formula & space group & system & theory & remark & result \\
\hline
trigonal MnCo$_{4}$Pd & P3m1 & - & PET-OMat-S (machine-learned potential) & without LO-TO splitting & highest zone-center phonon frequency 280 cm-1 \\
tetragonal Y$_{2}$Ga$_{2}$Si$_{2}$N & I4/mmm & - & PET-MAD-S 1.6 (machine-learned potential) & - & bulk modulus 83 GPa \\
monoclinic NaAlCr$_{2}$O$_{8}$ & C2/m & - & hybrid DFT (HSE06) & - & formation energy -1.88 eV/atom \\
triclinic Hf$_{2}$ZrSnS$_{8}$ & P1 & ordered variant in P1 & r²SCAN+D3(BJ) & - & volume 22.6 Å³/atom \\